DFT results

## Rb2LiGdBr6 (Fm-3m)
r2SCAN+rVV10 results
highest NQR line (Br): 28.8 MHz

## Cs2LiCmI6 (Fm-3m)
r2SCAN+rVV10 results
highest NQR line (I): 69.0 MHz

## cubic double perovskite Ba2MgReO6
DFT (r2SCAN) results
highest NQR line (O): 0.578 MHz

## Tl3TaS4 (I-43m)
r2SCAN+rVV10 results
highest NQR line (S): 2.00 MHz